Relaxed structures from a DFT study of atomic N adsorbed on GaN(0001), with three Cl for every four top Ga atoms

They can include metastable forms and reference structures, such as a clean host or a free molecule. Learned potentials proposed many of the starting structures, and made any amorphous part.

A slab (Cl9Ga48H9N49, net moment 1 μB), relaxed in r2SCAN+rVV10 with the first 57 atoms held:
115
Lattice="11.0056 0 0 -5.5028 9.5311 0 0 0 29" pbc="T T F"
H 1.829 0.009 5
H -0.906 1.589 5
H 1.829 3.167 5
H 7.332 3.187 5
H 4.597 4.766 5
H 7.332 6.345 5
H 1.829 6.364 5
H -0.906 7.943 5
H 1.829 9.522 5
N 7.339 0.003 6.02
N 4.586 1.589 5.954
N 10.085 1.589 6.02
N 1.836 3.18 6.02
N 7.339 3.174 6.02
N -0.917 4.766 5.954
N 4.582 4.766 6.02
N -3.667 6.357 6.02
N 1.836 6.351 6.02
N -0.921 7.943 6.02
N 4.586 7.943 5.954
N -3.667 9.528 6.02
Ga 3.708 0.068 6.603
Ga 0.917 1.589 6.639
Ga 6.341 1.589 6.603
Ga 3.708 3.109 6.603
Ga -1.795 3.245 6.603
Ga 0.838 4.766 6.603
Ga 6.42 4.766 6.639
Ga -1.795 6.286 6.603
Ga 3.708 6.422 6.603
Ga 0.917 7.943 6.639
Ga 6.341 7.943 6.603
Ga 3.708 9.463 6.603
N 3.668 0 8.56
N 9.171 0 8.56
N 0.917 1.589 8.56
N 6.42 1.589 8.56
N -1.834 3.177 8.56
N 3.668 3.177 8.56
N 0.917 4.766 8.56
N 6.42 4.766 8.56
N -1.834 6.354 8.56
N 3.668 6.354 8.56
N -4.586 7.943 8.56
N 0.917 7.943 8.56
Ga 1.834 0 9.198
Ga 7.337 0 9.198
Ga -0.917 1.589 9.198
Ga 4.586 1.589 9.198
Ga 1.834 3.177 9.198
Ga 7.337 3.177 9.198
Ga -0.917 4.766 9.198
Ga 4.586 4.766 9.198
Ga -3.668 6.354 9.198
Ga 1.834 6.354 9.198
Ga -0.917 7.943 9.198
Ga 4.586 7.943 9.198
N 7.337 0.008 11.134
N 4.595 1.595 11.136
N 10.081 1.562 11.146
N 7.357 3.215 11.143
N -0.919 4.749 11.137
N 4.57 4.743 11.145
N 7.322 6.342 11.135
N -0.9 7.967 11.11
N 1.845 0.006 11.152
N 1.805 3.183 11.154
N 1.83 6.369 11.151
N 4.607 7.922 11.155
Ga 6.441 1.625 11.748
Ga -1.824 6.371 11.685
Ga 3.687 0.004 11.793
Ga 0.902 1.581 11.8
Ga -1.813 3.162 11.812
Ga 3.64 3.152 11.784
Ga 0.895 4.794 11.816
Ga 6.397 4.776 11.817
Ga 3.671 6.337 11.794
Ga -4.55 7.938 11.816
Ga 0.911 7.961 11.798
Ga 3.662 9.494 11.784
N -1.675 6.632 13.517
N 3.72 0.061 13.735
N 6.474 1.681 13.669
N 3.591 3.09 13.744
N 3.665 6.305 13.746
N 0.945 8.018 13.739
N 3.632 9.421 13.744
N 0.877 1.562 13.75
N 9.214 3.058 13.761
N 6.296 4.743 13.765
N 0.91 4.809 13.767
N -4.544 7.957 13.767
Ga 1.894 0.023 14.396
Ga 7.304 0.071 14.382
Ga 10.066 1.448 14.418
Ga 4.665 1.595 14.379
Ga 1.769 3.154 14.388
Ga 7.375 3.241 14.385
Ga 4.474 4.676 14.418
Ga 1.826 6.417 14.396
Ga 4.598 7.873 14.384
Ga -0.843 8.072 14.44
N -2.147 5.812 14.483
Ga -0.807 4.462 14.668
Ga 7.019 6.298 14.67
Cl 5.891 0.673 16.254
Cl 0.495 3.626 16.386
Cl 5.643 7.007 16.385
Cl 2.22 0.628 16.472
Cl 9.651 0.858 16.495
Cl 7.672 3.756 16.498
Cl 4.168 4.024 16.495
Cl 2.192 7.005 16.47
Cl -1.224 7.407 16.495

A slab (Cl9Ga48H9N49, net moment 1 μB), relaxed in r2SCAN+rVV10 with the first 57 atoms held:
115
Lattice="11.0056 0 0 -5.5028 9.5311 0 0 0 29" pbc="T T F"
H 1.829 0.009 5
H -0.906 1.589 5
H 1.829 3.167 5
H 7.332 3.187 5
H 4.597 4.766 5
H 7.332 6.345 5
H 1.829 6.364 5
H -0.906 7.943 5
H 1.829 9.522 5
N 7.339 0.003 6.02
N 4.586 1.589 5.954
N 10.085 1.589 6.02
N 1.836 3.18 6.02
N 7.339 3.174 6.02
N -0.917 4.766 5.954
N 4.582 4.766 6.02
N -3.667 6.357 6.02
N 1.836 6.351 6.02
N -0.921 7.943 6.02
N 4.586 7.943 5.954
N -3.667 9.528 6.02
Ga 3.708 0.068 6.603
Ga 0.917 1.589 6.639
Ga 6.341 1.589 6.603
Ga 3.708 3.109 6.603
Ga -1.795 3.245 6.603
Ga 0.838 4.766 6.603
Ga 6.42 4.766 6.639
Ga -1.795 6.286 6.603
Ga 3.708 6.422 6.603
Ga 0.917 7.943 6.639
Ga 6.341 7.943 6.603
Ga 3.708 9.463 6.603
N 3.668 0 8.56
N 9.171 0 8.56
N 0.917 1.589 8.56
N 6.42 1.589 8.56
N -1.834 3.177 8.56
N 3.668 3.177 8.56
N 0.917 4.766 8.56
N 6.42 4.766 8.56
N -1.834 6.354 8.56
N 3.668 6.354 8.56
N -4.586 7.943 8.56
N 0.917 7.943 8.56
Ga 1.834 0 9.198
Ga 7.337 0 9.198
Ga -0.917 1.589 9.198
Ga 4.586 1.589 9.198
Ga 1.834 3.177 9.198
Ga 7.337 3.177 9.198
Ga -0.917 4.766 9.198
Ga 4.586 4.766 9.198
Ga -3.668 6.354 9.198
Ga 1.834 6.354 9.198
Ga -0.917 7.943 9.198
Ga 4.586 7.943 9.198
N 7.329 0.024 11.127
N -0.88 1.579 11.141
N 4.55 1.585 11.142
N 7.354 3.179 11.146
N 4.622 4.745 11.143
N 1.826 6.361 11.141
N 7.33 6.358 11.141
N -0.905 7.943 11.136
N 4.561 7.935 11.127
N -3.675 9.52 11.14
N 1.828 3.2 11.159
N -0.925 4.758 11.152
Ga 3.673 6.321 11.746
Ga 9.166 0.008 11.751
Ga 0.958 1.586 11.818
Ga 6.385 1.61 11.761
Ga -1.813 3.148 11.794
Ga 3.663 3.185 11.811
Ga 0.899 4.789 11.817
Ga 6.457 4.765 11.829
Ga -1.839 6.361 11.777
Ga 6.389 7.94 11.778
Ga 0.929 7.968 11.779
Ga -1.849 9.51 11.803
N 9.151 0.015 13.687
N 6.342 1.637 13.684
N 3.67 6.274 13.669
N -1.836 6.374 13.701
N 6.297 7.921 13.709
N 0.959 8.019 13.723
N -1.863 9.474 13.747
N 1.018 1.579 13.767
N -1.767 3.095 13.754
N 3.66 3.202 13.765
N 0.877 4.845 13.798
N 6.514 4.756 13.801
Ga 7.339 0.108 14.344
Ga 4.465 7.916 14.3
Ga -0.824 1.508 14.371
Ga 4.517 1.569 14.379
Ga 7.405 3.122 14.424
Ga 1.833 3.227 14.439
Ga 4.644 4.749 14.394
Ga -0.983 4.776 14.388
Ga 1.865 6.433 14.365
Ga -0.885 7.926 14.376
Ga -3.638 6.409 14.454
Ga -3.691 9.422 14.497
N -3.414 7.858 15.854
Cl 3.016 7.581 16.189
Cl -0.147 0.626 16.34
Cl 7.604 1.468 16.254
Cl -2.224 4.651 16.3
Cl -0.318 7.439 16.445
Cl 4.111 1.346 16.504
Cl 1.555 3.718 16.543
Cl 5.068 4.911 16.527
Cl -3.579 7.793 17.477

A slab (Cl9Ga48H9N48), relaxed in r2SCAN+rVV10 with the first 57 atoms held:
114
Lattice="11.0056 0 0 -5.5028 9.5311 0 0 0 29" pbc="T T F"
H 1.829 0.009 5
H -0.906 1.589 5
H 1.829 3.167 5
H 7.332 3.187 5
H 4.597 4.766 5
H 7.332 6.345 5
H 1.829 6.364 5
H -0.906 7.943 5
H 1.829 9.522 5
N 7.339 0.003 6.02
N 4.586 1.589 5.954
N 10.085 1.589 6.02
N 1.836 3.18 6.02
N 7.339 3.174 6.02
N -0.917 4.766 5.954
N 4.582 4.766 6.02
N -3.667 6.357 6.02
N 1.836 6.351 6.02
N -0.921 7.943 6.02
N 4.586 7.943 5.954
N -3.667 9.528 6.02
Ga 3.708 0.068 6.603
Ga 0.917 1.589 6.639
Ga 6.341 1.589 6.603
Ga 3.708 3.109 6.603
Ga -1.795 3.245 6.603
Ga 0.838 4.766 6.603
Ga 6.42 4.766 6.639
Ga -1.795 6.286 6.603
Ga 3.708 6.422 6.603
Ga 0.917 7.943 6.639
Ga 6.341 7.943 6.603
Ga 3.708 9.463 6.603
N 3.668 0 8.56
N 9.171 0 8.56
N 0.917 1.589 8.56
N 6.42 1.589 8.56
N -1.834 3.177 8.56
N 3.668 3.177 8.56
N 0.917 4.766 8.56
N 6.42 4.766 8.56
N -1.834 6.354 8.56
N 3.668 6.354 8.56
N -4.586 7.943 8.56
N 0.917 7.943 8.56
Ga 1.834 0 9.198
Ga 7.337 0 9.198
Ga -0.917 1.589 9.198
Ga 4.586 1.589 9.198
Ga 1.834 3.177 9.198
Ga 7.337 3.177 9.198
Ga -0.917 4.766 9.198
Ga 4.586 4.766 9.198
Ga -3.668 6.354 9.198
Ga 1.834 6.354 9.198
Ga -0.917 7.943 9.198
Ga 4.586 7.943 9.198
N 1.824 0.012 11.142
N 7.33 0.007 11.145
N -0.904 1.589 11.144
N 4.561 1.569 11.131
N 1.829 3.206 11.129
N 7.332 3.166 11.142
N -0.948 4.752 11.149
N 4.618 4.754 11.129
N -3.666 6.386 11.147
N 1.846 6.36 11.142
N -0.887 7.923 11.148
N 4.581 7.933 11.146
Ga 3.669 3.177 11.748
Ga 9.172 0 11.773
Ga 0.934 1.619 11.785
Ga 6.386 1.589 11.78
Ga 9.156 3.152 11.817
Ga 0.888 4.792 11.773
Ga 6.458 4.778 11.779
Ga 3.686 6.325 11.78
Ga -1.834 6.354 11.811
Ga 0.948 7.942 11.823
Ga -4.6 7.969 11.817
Ga -1.843 9.493 11.774
N 9.172 0.001 13.703
N 6.313 1.577 13.726
N 0.961 1.688 13.729
N 3.669 3.178 13.679
N 0.855 4.832 13.702
N 6.509 4.787 13.706
N 3.732 6.267 13.725
N -1.861 9.443 13.704
N 9.127 3.106 13.787
N -1.834 6.355 13.764
N 1.001 7.941 13.792
N -4.624 8.016 13.787
Ga 4.472 1.548 14.333
Ga 1.857 3.297 14.335
Ga 4.678 4.688 14.336
Ga 1.818 0.087 14.445
Ga 7.358 0.053 14.391
Ga -0.882 1.545 14.392
Ga 7.27 3.12 14.444
Ga -0.966 4.74 14.404
Ga 1.918 6.323 14.445
Ga -3.665 6.411 14.407
Ga -0.87 7.913 14.408
Ga 4.531 7.934 14.389
Cl 0.01 0.633 16.294
Cl 3.253 1.241 16.259
Cl 7.705 1.275 16.295
Cl 5.559 3.784 16.259
Cl 2.201 4.516 16.257
Cl 3.307 7.621 16.296
Cl -1.223 4.365 16.529
Cl -3.853 6.822 16.531
Cl -0.419 7.87 16.533
